First-principles data

CeRh4B4 in P42/nmc, No. 137
functional: r2SCAN meta-GGA
density: 9.30 g/cm3
energy relative to competing phases: 53 meV per atom
cohesive energy of the solid: 6.21 eV atom⁻¹
electronic DOS g(E_F): 0.51 per eV per atom

BAsF6 in R-3, No. 148
functional: r2SCAN meta-GGA
density: 4.01 g/cm3
energy relative to competing phases: 552 meV per atom
cohesive energy of the solid: 3.87 eV atom⁻¹

Li2SeCl6 in P-31m
functional: r²SCAN+rVV10
density: 2.74 g/cm3
energy relative to competing phases: 95 meV per atom
cohesive energy of the solid: 2.68 eV atom⁻¹

barium tellurite (BaTeO3) in R3c, No. 161
functional: optB86b-vdW
density: 6.02 g/cm3
energy relative to competing phases: 22 meV per atom

magnesium thiocyanate (Mg(SCN)2) in C2/m, No. 12
functional: r2SCAN meta-GGA
density: 1.81 g/cm3
energy relative to competing phases: 186 meV per atom
cohesive energy of the solid: 4.93 eV atom⁻¹

NbPtSn in F-43m, No. 216
functional: DFT (PBE)
density: 10.76 g/cm3
energy relative to competing phases: 140 meV per atom
cohesive energy of the solid: 5.56 eV atom⁻¹
electronic DOS g(E_F): 1.12 per eV per atom

BaGeSiH in P4/nmm, No. 129
functional: r2SCAN meta-GGA
density: 4.62 g/cm3
energy relative to competing phases: 104 meV per atom
cohesive energy of the solid: 3.60 eV atom⁻¹
electronic DOS g(E_F): 0.17 per eV per atom

alpha-lithium iodate
functional: r²SCAN+rVV10
density: 4.67 g/cm3
energy relative to competing phases: -62 meV per atom
cohesive energy of the solid: 3.38 eV atom⁻¹
experimental value: density 4.502 g/cm³ (305 K)

Ba2BiF4 in R3m, No. 160
functional: r²SCAN+rVV10
density: 5.83 g/cm3
energy relative to competing phases: 61 meV per atom
cohesive energy of the solid: 5.04 eV atom⁻¹

RhAsO in Pmn21
functional: DFT (PBE)
density: 7.64 g/cm3
energy relative to competing phases: 57 meV per atom
cohesive energy of the solid: 4.71 eV atom⁻¹

LaTeCl in P4/nmm, No. 129
functional: r²SCAN+D4
density: 5.86 g/cm3
energy relative to competing phases: -19 meV per atom

Na4IrGe in P4/nmm, No. 129
functional: r2SCAN meta-GGA
density: 3.44 g/cm3
energy relative to competing phases: 19 meV per atom
electronic DOS g(E_F): 0.34 per eV per atom

AcBiO2Se in Cm, No. 8
functional: r2SCAN meta-GGA
density: 8.58 g/cm3
energy relative to competing phases: 13 meV per atom
cohesive energy of the solid: 5.01 eV atom⁻¹

BaIn2H2 in P-3m1, No. 164
functional: r2SCAN meta-GGA
density: 5.74 g/cm3
energy relative to competing phases: -43 meV per atom
cohesive energy of the solid: 2.79 eV atom⁻¹
electronic DOS g(E_F): 0.04 per eV per atom

CsAu3 in P6/mmm, No. 191
functional: r2SCAN meta-GGA
density: 9.19 g/cm3
energy relative to competing phases: 23 meV per atom
cohesive energy of the solid: 2.99 eV atom⁻¹
electronic DOS g(E_F): 0.20 per eV per atom

LiCuCN2 in Cmme, No. 67
functional: r2SCAN meta-GGA
density: 2.80 g/cm3
energy relative to competing phases: 137 meV per atom
cohesive energy of the solid: 4.78 eV atom⁻¹

BaNiIn2 in Cmcm, No. 63
functional: r2SCAN meta-GGA
density: 6.58 g/cm3
energy relative to competing phases: 145 meV per atom

PdSc2N2 in I4/mmm, No. 139
functional: r2SCAN meta-GGA
density: 5.97 g/cm3
energy relative to competing phases: 87 meV per atom
cohesive energy of the solid: 6.00 eV atom⁻¹
electronic DOS g(E_F): 0.07 per eV per atom

AgNO3·H2O in C2, No. 5
functional: r²SCAN+rVV10
density: 3.68 g/cm3
energy relative to competing phases: 16 meV per atom
cohesive energy of the solid: 3.60 eV atom⁻¹

CsK2PdH3 in P4/mmm
functional: r2SCAN meta-GGA
density: 3.29 g/cm3
cohesive energy of the solid: 2.22 eV atom⁻¹

Pd3HgPbSe2 in R-3m
functional: r2SCAN meta-GGA
density: 9.93 g/cm3
energy relative to competing phases: 1 meV per atom
cohesive energy of the solid: 3.34 eV atom⁻¹
electronic DOS g(E_F): 0.38 per eV per atom

K4MgZnO4 in Pbam, No. 55
functional: r2SCAN meta-GGA
density: 3.08 g/cm3
energy relative to competing phases: 18 meV per atom
cohesive energy of the solid: 3.48 eV atom⁻¹

BaFe4As12 in Im-3
functional: r2SCAN meta-GGA
density: 7.11 g/cm3
energy relative to competing phases: 32 meV per atom
cohesive energy of the solid: 3.49 eV atom⁻¹
electronic DOS g(E_F): 0.31 per eV per atom

MgB in P63/mmc, No. 194
functional: r2SCAN meta-GGA
density: 2.31 g/cm3
energy relative to competing phases: 11 meV per atom
cohesive energy of the solid: 4.08 eV atom⁻¹
electronic DOS g(E_F): 0.23 per eV per atom